Calculated properties

formula  system  theory  remark  polarization switching barrier [meV per formula unit]  energy of the polarization-reversed state with respect to the starting state, for a fixed dopant arrangement [meV per formula unit]  ½ΔP on switching, c-axis component [μC cm⁻²]
Mg-Mo co-doped wurtzite GaN with 12.5% Mg and 4.17% Mo on the cation sites  zero external stress, single Ga$_{40}$Mg$_6$Mo$_2$N$_{48}$ SQS cell, concerted ferroelectric switching via layered hexagonal geometry  r²SCAN+rVV10  not checked against measurements  331.4  6.0  130.0